DFT results

Q: What does HSE06 give for interstitial N in BN (F-43m)?
A: The zero-phonon line for electron capture in charge state 0 is 2.46 eV, the Franck–Condon relaxation energy on electron trapping by the 0 charge state is 0.71 eV, the mean phonon energy ħω for electron capture at q = 0 is 152 meV, the lower bound on the Huang–Rhys factor S for electron capture in charge state 0 is 4.7, the classical CC-diagram barrier to nonradiative electron trapping by a defect of charge 0 is 1.08 eV and the emission maximum assuming radiative electron capture by a center of charge 0 is 1.75 eV.